DFT results

formula	symmetry	theory	calculated band gap [eV]
Eu2RuH6	Fm-3m, No. 225	DFT (r2SCAN)	0.1